Calculated properties

tetragonal LaVO4 (I41/amd), (110) surface, 5.3 Å film; PET-OMat-S (machine-learned potential); specific surface energy 0.58 J/m2
Pt3Se2S4, two-dimensional crystal; PW91; electron affinity χ 4.56 eV
Pt4GeSi (C2/m), (100) surface, 6.6 Å film; PBEsol; mean NN distance 2.404 Å; film thickness (nucleus to nucleus) 4.349 Å; shortest interatomic distance d_min 2.336 Å
ordered Cd0.5Zn0.5Te, (110) slab, about 9 Å thick, with selenium in place of the outermost tellurium; HSE06@PBE; ionization energy 5.91 eV
tetragonal MnNi3Al4 (P4/mmm, no. 123); PBEsol; K0 164 GPa
(101)-oriented tetragonal CoNiSi4 surface (P4/mmm, no. 123), 6.2 Å slab; PBEsol (remark: doubtful: it includes the strain energy of another functional's geometry); specific surface energy 1.48 J/m2
ScAl2GaO6 (R3), neutral Sc-on-Ga antisite, 40-atom cell; HSEsol; computed width of the largest electronic gap close to EF 6.492 eV; computed electronic gap between occupied and empty levels 6.492 eV
hexagonal Ca3VCAs2 (P-6m2, no. 187), v_As^{0}, 28-atom cell, μi = μi(pure element); MACE-MPA-0 (machine-learned potential); defect formation enthalpy ΔHf 0.53 eV
(11-20)-oriented rhombohedral CsICl2 surface (R-3m, no. 166), 9.0 Å slab; PBEsol; computed energy band gap 2.04 eV
ReSTe (P63mc), sheet, 2 layers; PBE+rVV10L (remark: doubtful); work function 3.87 eV
rhombohedral InSbSTe2 (R3m, no. 160), Se_Te (next to 3 Sb), site fraction 1/14; SevenNet-l3i5 (machine-learned potential) (remark: doubtful: it includes the strain energy of another functional's geometry); substitution energy E_sub -0.22 eV
CrGaO3 (R3c), neutral Ga-on-Cr antisite, 40-atom cell, from the pure elements; MS2 (remark: doubtful: it includes the strain energy of another functional's geometry); defect formation enthalpy ΔHf 0.91 eV